Computed values

Compound; Case; Functional; Remark; C_Q(¹⁷O) [MHz]; EFG asymmetry parameter η
amorphous InGaZnO4 of low density (5.24 g/cm³); O atom (bonded to 3 In and 1 Zn at 2.03 to 2.29 Å), defect-free, quenched sample 6; r2SCAN; "such values missed their lab check; a learned potential made the glass"; -2.66; 0.77